| compound | case | theory | remark | energy (enthalpy) relative to AbbA BccB stacking [meV per unit cell] |
|---|---|---|---|---|
| a parallel bilayer of InSe midway between AbbA BccB and AbbA CaaC stacking | under a vertical pressure of 0.5 GPa, sites lettered from the bottom, anions in capitals | HSE06-D3(BJ) on r2SCAN+rVV10 geometries | not checked against measurements; sensitive to the layer spacing, which this method didn't relax | 34.62 |